Relaxed structures from a DFT study of the reaction As4(g) → As4* (adsorption of a growth species) on clean GaAs(111)A-2×2

They can include metastable forms and reference structures, such as a clean host or a free molecule. Learned potentials proposed many of the starting structures, and made any amorphous part.

A slab (As52Ga45H9), relaxed in r2SCAN+rVV10 with the first 33 atoms held:
106
Lattice="13.834 0 0 6.917 11.9806 0 0 0 30" pbc="T T F"
H 6.917 0 6
H 3.458 1.997 6
H 10.375 1.997 6
H 13.834 3.994 6
H 3.459 5.99 6
H 10.376 5.99 6
H 6.917 7.987 6
H 10.376 9.984 6
H 17.293 9.984 6
As 0 0 7.53
As 6.917 0 7.53
As 3.458 1.997 7.53
As 10.375 1.997 7.53
As 6.917 3.994 7.53
As 13.834 3.994 7.53
As 3.459 5.99 7.53
As 10.376 5.99 7.53
As 6.917 7.987 7.53
As 13.834 7.987 7.53
As 10.376 9.984 7.53
As 17.293 9.984 7.53
Ga 2.306 0 8.345
Ga 9.223 0 8.345
Ga 5.764 1.997 8.345
Ga 12.681 1.997 8.345
Ga 2.306 3.994 8.345
Ga 9.223 3.994 8.345
Ga 5.764 5.99 8.345
Ga 12.681 5.99 8.345
Ga 9.223 7.987 8.345
Ga 16.14 7.987 8.345
Ga 5.764 9.984 8.345
Ga 12.681 9.984 8.345
As 2.36 0.001 10.797
As 5.737 1.95 10.794
As 12.654 2.043 10.797
As 9.277 3.994 10.793
As 16.133 3.994 10.763
As 12.653 5.944 10.796
As 5.737 6.037 10.793
As 9.226 7.994 10.763
As 16.195 7.986 10.796
As 5.737 9.937 10.797
As 12.655 10.031 10.796
As 16.143 11.976 10.763
Ga 11.549 0 11.568
Ga 1.144 1.979 11.569
Ga 8.064 2.006 11.554
Ga 4.622 3.993 11.553
Ga 8.065 5.982 11.552
Ga 14.976 6.008 11.566
Ga 11.549 7.988 11.568
Ga 8.06 10.002 11.569
Ga 14.978 9.965 11.566
Ga 4.612 0 11.725
Ga 11.527 3.993 11.724
Ga 4.613 7.986 11.724
As 11.513 0.002 14.023
As 1.164 2.01 14.024
As 8.081 1.973 14.001
As 4.584 3.993 14
As 8.085 6.014 13.998
As 14.994 5.977 14.02
As 11.513 7.987 14.022
As 8.076 9.969 14.024
As 14.995 9.997 14.019
As 4.612 0.001 14.144
As 11.526 3.992 14.144
As 4.613 7.986 14.144
Ga 6.917 3.995 14.719
Ga 0.001 0.001 14.801
Ga 13.835 7.988 14.799
Ga 6.942 -0.001 14.931
Ga 3.452 2.018 14.935
Ga 10.359 1.976 14.931
Ga 13.858 3.993 14.928
Ga 3.447 5.967 14.929
Ga 10.362 6.01 14.93
Ga 6.942 7.982 14.933
Ga 10.364 9.963 14.93
Ga 17.282 10.004 14.928
As 6.92 4.004 17.174
As 13.835 0.004 17.3
As 13.834 7.992 17.299
As 7.214 0.003 17.417
As 10.224 1.748 17.426
Ga 12.59 2.154 17.446
As 3.319 2.253 17.423
As 14.125 3.997 17.415
As 3.31 5.736 17.419
Ga 12.592 5.839 17.446
As 10.229 6.246 17.42
As 7.21 7.983 17.425
Ga 16.32 7.987 17.446
As 10.23 9.736 17.419
Ga 5.68 9.829 17.448
Ga 12.594 10.143 17.446
As 17.15 10.237 17.416
Ga 2.487 0.005 17.451
Ga 5.693 1.867 17.493
Ga 9.385 3.998 17.467
Ga 5.678 6.132 17.459
As 7.388 2.437 20.488
As 5.401 3.845 20.505
As 7.606 4.848 20.67
As 6.712 3.565 22.541

A slab (As52Ga45H9), relaxed in r2SCAN+rVV10 with the first 33 atoms held:
106
Lattice="13.834 0 0 6.917 11.9806 0 0 0 30" pbc="T T F"
H 6.917 0 6
H 3.458 1.997 6
H 10.375 1.997 6
H 13.834 3.994 6
H 3.459 5.99 6
H 10.376 5.99 6
H 6.917 7.987 6
H 10.376 9.984 6
H 17.293 9.984 6
As 0 0 7.53
As 6.917 0 7.53
As 3.458 1.997 7.53
As 10.375 1.997 7.53
As 6.917 3.994 7.53
As 13.834 3.994 7.53
As 3.459 5.99 7.53
As 10.376 5.99 7.53
As 6.917 7.987 7.53
As 13.834 7.987 7.53
As 10.376 9.984 7.53
As 17.293 9.984 7.53
Ga 2.306 0 8.345
Ga 9.223 0 8.345
Ga 5.764 1.997 8.345
Ga 12.681 1.997 8.345
Ga 2.306 3.994 8.345
Ga 9.223 3.994 8.345
Ga 5.764 5.99 8.345
Ga 12.681 5.99 8.345
Ga 9.223 7.987 8.345
Ga 16.14 7.987 8.345
Ga 5.764 9.984 8.345
Ga 12.681 9.984 8.345
As 2.36 0.001 10.797
As 5.736 1.95 10.793
As 12.653 2.043 10.796
As 9.276 3.994 10.794
As 16.132 3.994 10.763
As 12.653 5.944 10.796
As 5.737 6.037 10.793
As 9.225 7.994 10.763
As 16.194 7.987 10.797
As 5.737 9.937 10.797
As 12.655 10.031 10.796
As 16.142 11.976 10.763
Ga 11.548 -0.001 11.567
Ga 1.142 1.979 11.567
Ga 8.063 2.006 11.553
Ga 4.622 3.993 11.553
Ga 8.064 5.981 11.552
Ga 14.976 6.008 11.567
Ga 11.548 7.987 11.568
Ga 8.06 10.002 11.569
Ga 14.977 9.966 11.568
Ga 4.612 0 11.725
Ga 11.527 3.993 11.723
Ga 4.612 7.986 11.725
As 11.513 0 14.022
As 1.161 2.01 14.021
As 8.082 1.973 14
As 4.584 3.993 14
As 8.083 6.014 13.999
As 14.994 5.977 14.021
As 11.513 7.987 14.023
As 8.077 9.969 14.025
As 14.994 9.999 14.023
As 4.612 0.001 14.145
As 11.527 3.993 14.142
As 4.612 7.985 14.144
Ga 6.917 3.994 14.721
Ga 0 0 14.8
Ga 13.834 7.987 14.8
Ga 6.942 0.003 14.935
Ga 3.448 2.018 14.93
Ga 10.36 1.975 14.928
Ga 13.857 3.993 14.927
Ga 3.447 5.967 14.929
Ga 10.36 6.01 14.929
Ga 6.942 7.983 14.935
Ga 10.364 9.963 14.93
Ga 17.281 10.003 14.929
As 6.924 4 17.178
As 13.833 0.003 17.3
As 13.834 7.991 17.3
Ga 2.486 0.004 17.448
As 7.213 0.008 17.424
As 10.224 1.746 17.419
Ga 12.589 2.152 17.446
As 3.315 2.253 17.417
Ga 9.391 3.995 17.447
As 14.123 3.996 17.416
As 3.313 5.734 17.418
Ga 12.59 5.839 17.447
As 10.226 6.243 17.421
As 7.211 7.983 17.426
Ga 16.319 7.984 17.447
As 10.232 9.736 17.419
Ga 5.679 9.827 17.449
Ga 12.596 10.146 17.449
As 17.15 10.233 17.417
Ga 5.689 1.866 17.486
Ga 5.683 6.129 17.469
As 5.199 3.859 20.472
As 7.331 2.687 20.571
As 7.274 5.109 20.671
As 6.46 3.799 22.556

A slab (As52Ga45H9), relaxed in r2SCAN+rVV10 with the first 33 atoms held:
106
Lattice="13.834 0 0 6.917 11.9806 0 0 0 30" pbc="T T F"
H 6.917 0 6
H 3.458 1.997 6
H 10.375 1.997 6
H 13.834 3.994 6
H 3.459 5.99 6
H 10.376 5.99 6
H 6.917 7.987 6
H 10.376 9.984 6
H 17.293 9.984 6
As 0 0 7.53
As 6.917 0 7.53
As 3.458 1.997 7.53
As 10.375 1.997 7.53
As 6.917 3.994 7.53
As 13.834 3.994 7.53
As 3.459 5.99 7.53
As 10.376 5.99 7.53
As 6.917 7.987 7.53
As 13.834 7.987 7.53
As 10.376 9.984 7.53
As 17.293 9.984 7.53
Ga 2.306 0 8.345
Ga 9.223 0 8.345
Ga 5.764 1.997 8.345
Ga 12.681 1.997 8.345
Ga 2.306 3.994 8.345
Ga 9.223 3.994 8.345
Ga 5.764 5.99 8.345
Ga 12.681 5.99 8.345
Ga 9.223 7.987 8.345
Ga 16.14 7.987 8.345
Ga 5.764 9.984 8.345
Ga 12.681 9.984 8.345
As 2.359 0 10.796
As 9.223 0.001 10.768
As 5.736 1.951 10.795
As 12.656 2.041 10.792
As 9.277 3.994 10.794
As 16.139 3.994 10.768
As 12.654 5.943 10.794
As 5.734 6.037 10.792
As 9.223 7.987 10.766
As 16.193 7.987 10.796
As 5.737 9.936 10.795
As 12.657 10.035 10.791
Ga 1.143 1.98 11.566
Ga 8.06 2.014 11.566
Ga 4.629 3.994 11.566
Ga 8.056 5.973 11.559
Ga 14.976 6.007 11.567
Ga 11.551 7.992 11.555
Ga 8.06 9.999 11.565
Ga 14.978 9.968 11.566
Ga 18.465 11.979 11.564
Ga 4.611 0.001 11.722
Ga 11.53 3.989 11.717
Ga 4.611 7.986 11.723
As 11.512 0.002 14.017
As 1.16 2.01 14.02
As 8.078 1.985 14.02
As 4.598 3.994 14.02
As 8.075 6.001 14.008
As 14.993 5.977 14.022
As 11.517 7.992 14.002
As 8.077 9.969 14.02
As 14.995 9.997 14.021
As 4.612 0 14.141
As 11.533 3.985 14.132
As 4.613 7.986 14.142
Ga -0.001 -0.001 14.796
Ga 6.919 3.993 14.802
Ga 13.831 7.987 14.799
Ga 6.942 0.001 14.928
Ga 3.447 2.018 14.924
Ga 10.362 1.976 14.931
Ga 13.858 3.992 14.933
Ga 3.445 5.969 14.926
Ga 10.37 6.008 14.884
Ga 6.945 7.982 14.927
Ga 10.364 9.959 14.923
Ga 17.283 10.005 14.923
As 13.829 0.002 17.296
As 6.91 3.998 17.298
As 10.224 6.274 17.338
As 13.829 7.994 17.302
Ga 2.48 0.002 17.439
As 7.203 0.007 17.417
Ga 5.669 1.847 17.446
As 10.219 1.751 17.409
Ga 12.582 2.148 17.441
As 3.307 2.252 17.411
As 14.11 3.998 17.425
As 17.136 5.743 17.415
Ga 12.578 5.847 17.448
Ga 5.666 6.143 17.448
As 7.205 7.984 17.421
Ga 16.313 7.993 17.442
As 10.224 9.733 17.414
Ga 5.675 9.829 17.443
Ga 12.587 10.143 17.441
As 17.147 10.241 17.411
Ga 9.4 4.016 17.528
As 10.977 4.14 20.426
As 8.738 5.105 20.561
As 10.674 6.466 21.038
As 10.026 4.695 22.591
